Task: estimate the r2SCAN+rVV10 result for Hf1 S6 Sn2 in P-31m.
Answer: calculated band gap of the free-standing monolayer 1.42 eV